Simulation summary

crystal; space group; case; observed; functional; remark; result
Ti₂TaNb₂N₅; C2/m; -; -; PBEsol; -; density of electronic states g(E) within roughly 0.2 eV on either side of the Fermi level 0.418 states/eV per atom
CrSb; P63/mmc; on the lattice of CrAs; unstrained CrSb (hexagonal, P63/mmc): ordered moment = 2.7 μB (for Cr, neutron diffraction); LDA; -; "density of electronic states g(E) within roughly 0.2 eV on either side of the Fermi level 0.733 states/eV per atom; spin polarization ratio near the Fermi energy 6.77 %; largest on-site spin moment 1.829 Bohr magnetons"
B2 HfCo; Pm3̄m; -; -; PBE; not the ground state; "density of electronic states g(E) within roughly 0.2 eV on either side of the Fermi level 0.875 states/eV per atom; average band velocity magnitude at EF 3.723 10⁵ m/s; spin polarization ratio near the Fermi energy 0.14 %; GH 64.99 GPa; modulus of elasticity (Hill average) 172.1 GPa; stiffness matrix element C11 248.4 GPa"
Ta2PdS6; -; sheet, +0.8% biaxial strain in its plane; -; r2SCAN; -; density of electronic states g(E) within roughly 0.2 eV on either side of the Fermi level 0.118 states/eV per atom